Computed values

At the r2SCAN+rVV10 level, the reaction PH2* + H* → PH* + H2(g) (elimination from an adsorbed fragment; the group's H leaves with the other site's H) at two bonded surface atoms (Ge-PH2 and Ge-H) on otherwise passivated Si(110):H surface (1.25 nm² cell) (remark: its k-points omit Γ, so the gap may be too wide; the path's product lies well above the lowest) shows a calculated energy gap of the reacted thin slab including surface states once any gaseous product has left of 1.03 eV.
According to HSE06-D3(BJ)//r2SCAN+rVV10, the reaction O-H* + In(acac)3 → O-In(acac)2* + Hacac (first ligand exchange) on hydroxylated α-Al2O3(0001), with 15.3 bridging OH per nm² (1.37 nm² cell) (remark: crowded by its periodic images) has a calculated thin-slab band gap including surface states at the transition state of 4.14 eV.
According to r2SCAN+rVV10, the etch step *SnBr2 + HBr(g) → *SnBr2-Br + H (on 1 O) (HBr splitting its H-Br bond; once the site has reacted with 2 HBr) on clean rutile-type SnO2(110) (1.29 nm² cell) (remark: sensitive to the slab's thickness) has a calculated thin-slab energy gap before the reaction step, taking surface states into account of 0.96 eV.
According to HSE06-D3(BJ)//r2SCAN+rVV10, the etch step (*Si)(*SiH)2SiH + F2(g) → (*Si)(*SiH)SiHF + *SiHF (F2 breaking the Si-Si chain bond) on (110) surface of silicon with every outermost atom terminated by a single hydrogen atom (1.25 nm² cell) (remark: its k-points omit Γ, so the gap may be too wide; the molecule's second half may instead land elsewhere or escape) has a calculated thin-slab band gap including surface states with the products adsorbed of 2.48 eV.
At the HSE06-D3(BJ)//r2SCAN+rVV10 level, the reaction N-Zr(NMe2)3* + N2H4 → N-Zr(NMe2)2(NHNH2)* + HNMe2 (co-reactant's ligand exchange; following N-H* + Zr(NMe2)4 → N-Zr(NMe2)3* + HNMe2; the grafted Zr is bonded to one NH and one NH2 of the surface) on (0001)-oriented beta-Si3N4 with surface concentrations of 6.0 NH2/nm2 and 6.0 NH/nm2 (1.50 nm² cell) shows a calculated E_LUMO − E_HOMO of the thin slab before the step (surface states counted) of 3.81 eV, an energy of the slab's highest occupied state with respect to vacuum prior to reaction of -4.87 eV, a lowest unoccupied energy level of the starting slab with respect to vacuum of -1.07 eV, a calculated thin-slab band gap including surface states at the transition state of 3.87 eV, a calculated energy gap of the reacted thin slab including surface states once any gaseous product has left of 3.74 eV and an energy of the slab's highest occupied state with respect to vacuum after reaction and desorption of any gaseous byproduct of -4.79 eV.
According to HSE06-D3(BJ)//r2SCAN+rVV10, the etch step *AsH + HF(g) → F (on 1 In) + *AsH-H (HF splitting its H-F bond; once the site has reacted with 1 HF) on bare (110)-oriented InAs substrate (1.57 nm² cell) (remark: its k-points omit Γ, so the gap may be too wide; the product is barely a minimum) has a calculated thin-slab band gap including surface states with the products adsorbed of 2.03 eV.
At the HSE06-D3(BJ)//r2SCAN+rVV10 level, the reaction O-SiHCl2* + OH → O-SiCl2(OH)* + H (ligand's substitution by a radical; following O-H* + SiHCl3 → O-SiHCl2* + HCl; the grafted Si is bonded to one O of the surface) on α-cristobalite SiO2(101) with 4.9 single silanols per nm² (1.63 nm² cell) shows a calculated E_LUMO − E_HOMO of the thin slab before the step (surface states counted) of 7.79 eV, an energy of the slab's highest occupied state with respect to vacuum prior to reaction of -9.00 eV, a lowest unoccupied energy level of the starting slab with respect to vacuum of -1.21 eV, a calculated energy gap of the reacted thin slab including surface states once any gaseous product has left of 7.70 eV, an energy of the slab's highest occupied state with respect to vacuum after reaction and desorption of any gaseous byproduct of -9.22 eV and an energy of the slab's lowest unoccupied state relative to the vacuum level after reaction and removal of any gas-phase product of -1.51 eV.
According to HSE06-D3(BJ)//r2SCAN+rVV10, the reaction O-H* + MoO2Cl2 → O-MoO2Cl* + HCl (first ligand exchange) on hydroxylated wurtzite ZnO(10-10), with 3.0 terminal OH, 3.0 bridging OH and 3.0 H2O per nm² (1.34 nm² cell) (remark: other bonds change too) has a calculated energy gap of the reacted thin slab including surface states once any gaseous product has left of 3.12 eV, an energy of the slab's highest occupied state with respect to vacuum after reaction and desorption of any gaseous byproduct of -7.98 eV and an energy of the slab's lowest unoccupied state relative to the vacuum level after reaction and removal of any gas-phase product of -4.86 eV.